Calculated properties

Calculations on a substitutional beryllium impurity at the hafnium site in monoclinic hafnium oxide [P2_1/c, #14] (total magnetic moment 0 μB for q = 0 and 1 μB for q = -1, metastable configuration at q = 0) with HISS (remark: it has rearranged away from the named sites; the same atoms are lower as another defect; one charge is never the lowest (negative U)) yield a mass-weighted structural difference ΔQ = (Σ mi ΔR_i²)^½ between charge states 0 and -1 of 5.29 amu^½ Å and a largest atomic displacement between the 0 and -1 charge states of 0.49 Å. Calculations on the titanium interstitial in beta-silicon nitride [P6_3/m, #176] (N↑ − N↓ equivalent to 1 μB at q = -1 and 0 μB at q = -2) with HISS (remark: one charge is never the lowest (negative U)) yield a mass-weighted structural difference ΔQ = (Σ mi ΔR_i²)^½ between charge states -1 and -2 of 2.52 amu^½ Å and a largest atomic displacement between the -1 and -2 charge states of 0.26 Å. Calculations on interstitial H near the interface of SiO2 on Si(001) under 1.5% biaxial compression (amorphous SiO2 layer, 5.7 Å away from interface 1, bonded to 1 oxygen when the charge is +1 and to 1 silicon when it is -1) with DFT-HSE06 (remark: one site in one model; one charge is only metastable; this method missed its lab check; includes rebonding) yield a mass-weighted atomic displacement on charge capture or emission, ΔQ (+1/0) of 4.9 amu^½ Å. With DD-r2SCAN, we obtain for O on C's site next to a vacancy of Si in 4H-SiC [P63mc] (on the hexagonal site of C and the quasi-cubic site of Si, net spin 1 μB at charge -1 and 0 μB at charge -2) a mass-weighted structural difference ΔQ = (Σ mi ΔR_i²)^½ between charge states -1 and -2 of 0.77 amu^½ Å and a largest atomic displacement between the -1 and -2 charge states of 0.07 Å.